Fe3SnGe, (10-11) film, about 8 Å thick (on the ordered crystal's own axes), with Os for the outermost Fe by BLYP → work function 4.10 eV
ScCa$_{2}$O$_{3}$, thin (001)-oriented layer, about 10 Å thick ({110} on the underlying cubic axes), with Mg for the outermost Ca by HLE17 → work function 4.55 eV
Al$_{3}$Ga$_{2}$IrSc$_{3}$, thin (10-10)-oriented layer, about 12 Å thick (on the ordered crystal's own axes), with Si for the outermost Ga by DFT-HSE06 → work function 3.29 eV
Cu$_{2}$La, thin (110)-oriented layer, about 13 Å thick, with Ag for the outermost Cu by DFT-r2SCAN → work function 3.44 eV
Ga$_{4}$Cu$_{2}$NiSr (R-3m), (10-10) face, 4.7 Å film by AM05 → work function 3.45 eV
Y$_{3}$MgN (R-3c), (10-10) face, 3.9 Å film by DFT-r2SCAN → work function 2.84 eV
Pb$_{2}$AlZr$_{5}$ (I4/mcm), (1 0 1) face, 7.4 Å film by DFT-HSE06 → work function 3.50 eV
SnVNbTi (F-43m), (1 1 0) face, 9.1 Å film by DFT-PBEsol → work function 4.44 eV
Pd$_{2}$Pt$_{4}$Nb, thin (110)-oriented layer, about 11 Å thick (on the ordered crystal's own axes), with Au for the outermost Pd by DFT-r2SCAN → work function 5.21 eV
Al$_{2}$Au$_{8}$Mg (C2/m), (1 1 0) face, 7.7 Å film by DFT-HSE06 → work function 4.83 eV
PdTiSi (Pnma), (0 0 1) face, 3.7 Å film by DFT-r2SCAN → work function 3.74 eV
AlCu$_{3}$Ti$_{2}$ (P6$_{3}$/mmc), (10-10) face, 8.5 Å film by DFT-HSE06 → work function 3.81 eV
YZr2Ga (Cmcm), (110) surface, 4.2 Å film by DFT-PBEsol → work function 3.18 eV
Pd$_{7}$V$_{5}$ (C2/m), (1 0 0) face, 8.1 Å film by DFT-PBEsol → work function 4.56 eV
Al$_{3}$PdIr$_{2}$Zr$_{3}$ (P-62m), (10-10) face, 18.5 Å film by DFT-PBEsol → work function 4.01 eV
(110)-oriented YMnAu₄ surface (No. 123), film thickness 10.0 Å by DFT-r2SCAN → work function 4.02 eV
AuNb$_{4}$ (C2/m), (1 0 0) face, 20.2 Å film by DFT-PBEsol → work function 3.61 eV
MoNb$_{3}$Ta (P-1), (1 0 0) face, 10.3 Å film by DFT-r2SCAN → work function 3.76 eV
Ni$_{8}$Pt (I4/mmm), (1 1 0) face, 10.6 Å film by DFT-r2SCAN → work function 4.90 eV
CuPt$_{5}$ (Cmmm), (0 1 0) face, 11.6 Å film by DFT-r2SCAN → work function 5.68 eV
In$_{6}$Ag$_{3}$Ba$_{2}$ (P-62m), (10-10) face, 14.9 Å film by DFT-r2SCAN → work function 3.00 eV
CuRh$_{3}$ (R-3m), (10-10) face, 7.7 Å film by DFT-PBEsol → work function 4.93 eV
Hf3Zn2 (P4/mmm), (110) surface, 4.6 Å film by WC → work function 3.67 eV
NiIr (R-3m), (10-10) face, 4.6 Å film by DFT-r2SCAN → work function 5.15 eV
Cu3Au-type Mn$_{3}$Sb, (1 1 1) face, 8.7 Å film by rev-vdW-DF2 → work function 4.38 eV
Ga$_{2}$AuMgBa (Imm2), (0 1 0) face, 11.4 Å film by MS-PBEl → work function 3.26 eV
In$_{4}$Ag$_{2}$RhBa (R-3m), (11-20) face, 9.2 Å film by DFT-PBEsol → work function 3.74 eV
β-Ni$_{4}$Mo, (1 0 1) face, 11.9 Å film by DFT-PBEsol → work function 4.85 eV
CoMgK$_{2}$H$_{6}$ (P-3m1), (11-20) face, 11.5 Å film by DFT-HSE06 → work function 2.61 eV
In$_{5}$NiPd$_{6}$ (Immm), (0 0 1) face, 6.5 Å film by DFT-r2SCAN (remark: doubtful) → work function 4.33 eV
Ni3GeSi (P-6m2), (11-20) surface, 9.5 Å film by vdW-DF → work function 4.70 eV
As2Se3, Si substituting for As (6-fold site) in a sheet, 6.25% Si by DFT-r2SCAN (remark: doubtful) → work function 4.45 eV